First-principles data

r2SCAN+U gives NaMnO2 (R-3) a formation energy of -1.87 eV/atom.
PBE gives TiMoN₂ (#166) a formation energy of -0.92 eV/atom.
r2SCAN+rVV10 predicts that Cs₂LiVF₆ (#139) has a formation energy of -3.23 eV/atom.
r²SCAN predicts that Th₂Ni₃S₂ (#11) has a formation energy of -1.20 eV/atom.
PBE predicts that LaCo4Cu (P-6m2) has a formation energy of -0.02 eV/atom.
r²SCAN gives Cs₂ClF (#123) a formation energy of -2.48 eV/atom.
r2SCAN+rVV10 predicts that rhenium(V) fluoride (#87) has a formation energy of -2.30 eV/atom.
PBE gives BaIrO3 (Pnma) a formation energy of -1.64 eV/atom.
r²SCAN predicts that Rb₂BaMo₂O₈ (#166) has a formation energy of -2.51 eV/atom.
r2SCAN+rVV10 gives lanthanum ditelluride (#28) a formation energy of -1.64 eV/atom.
r²SCAN gives AgNi₂Cl₇ (#147) a formation energy of -0.75 eV/atom.
r²SCAN gives Y₄Sn₃ (#220) a formation energy of -0.89 eV/atom.